Formula  Case  Method  Remark  Result
CO(ads) on a-InGaZnO₄, OH site density 6.9 /nm²  coverage 0.86 per nm², reacted: CHO2 (with OH from the surface, on In and Zn)  ωB97M-V//r²SCAN+rVV10  not checked against measurements; one small patch, and a learned potential made the glass; the surface is metastable, as it has a lower form; other products may be lower  E_ads for reactive adsorption from the gas phase (negative if exothermic) -0.21 eV
amorphous HfO₂ surface bearing 6.7 OH groups per nm²  reaction [C6H6N]* + Ru(tmm)(CO)3 → [C6H6N]Ru(tmm)(CO)2* + CO (Ru(tmm)(CO)3 = tricarbonyl(trimethylenemethane)ruthenium) at a full inhibitor layer of aniline (bound by aniline + OH* → C6H6N* + H2O; 4.2 per nm²), less one molecule per cell,, cell footprint 1.19 nm², gas pressure set to 10 Pa  transition-state theory on ωB97M-V//r²SCAN+rVV10  not checked against measurements; from a constrained structure, not a true saddle; one patch of a glass that a learned potential made; with estimated vibrations  log10 of the first-order rate constant for reaction of the adsorbed species, in s⁻¹, at 250 °C -9.6
F⁻-induced Ge–O bond scission in the GeO₂ model cluster GeCl₃-OGeH₃ in water  associative pathway, 3 additional explicit waters, etchant concentration 1 mol/L  PBE0-D3(BJ)/SMD//B3LYP-D4  this method missed its lab check; rough, as its top isn't a saddle  effective activation Gibbs energy at 25 °C (maximum rise above the lowest preceding minimum, reactants included) 45.9 kJ mol⁻¹; lg(k/s⁻¹) per bond from Eyring theory at 25 °C and c(etchant) = 1 mol/L 4.7
gaseous GeMe(OMe)⁻  doublet, anion of: methoxo(methyl)germanium  ωB97X-D3(BJ)  -  ZPE correction 2.066 eV
amorphous In-Ga-Zn oxide (In:Ga:Zn = 1:4:1)  Ga atom (bonded to 5 O; 3.55 Å from the defect) at interstitial H (charge -1; as H on metal; nearest metals Ga at 1.6 Å, Ga at 1.7 Å, Ga at 2.9 Å, Ga at 3.1 Å and Ga at 3.2 Å)  DFT (r2SCAN)  such values missed their lab check; a learned potential made the glass; usually not the lowest form at this charge; the sign means little, as η is near 1  ⁷¹Ga quadrupole coupling C_Q (eQV_zz/h) -8.5 MHz; electric-field-gradient (EFG) asymmetry η 0.91
gas-phase ion-pair formation e⁻ + GeCl(NMe2) → Ge(NMe2)⁺ + Cl⁻ + e⁻  -  B2GP-PLYP-D3(BJ)//ωB97X-D3(BJ)  not checked against measurements  thermochemical threshold Eth(0 K) 7.06 eV
Ir(111) with a quarter monolayer of O adsorbed at fcc hollows in a (2×2) pattern  surface Ir atom (bonded to O and 9 Ir, and to Hf of the adsorbate; 1.3 Å below the adsorbate-free surface's top heavy atom) beside intact adsorbed Hf(NMe2)4, at a coverage of 0.98/nm²  r²SCAN on r²SCAN+rVV10 geometries  -  net Bader charge of the iridium atom in the ground state -0.04 e; Bader charge of Ir with the core hole (hole charge included) -0.18 e
elementary step CH₃C(CH₂)(O)C(CH₂)CH₂* + * → CH₃C(CH₂)(O)C(CH)CH₂* + H* on Ru(101̄1)  -  RPBE//rev-vdW-DF2  -  activation energy (Ea) relative to the adsorbed reactant state 0.54 eV